Calculated properties

CsKRb3F5 (Cm)
functional: HSE06
remark: doubtful: it includes the strain energy of another functional's geometry
mixing energy relative to CsRb₄F₅ and CsK₄F₅ in the C2/m structure: 2.388 meV/atom

CsF₅K₂Rb₂ (C2/m)
functional: LDA
remark: doubtful: it includes the strain energy of another functional's geometry
mixing energy relative to CsRb₄F₅ and CsK₄F₅ in the C2/m structure: 2.761 meV/atom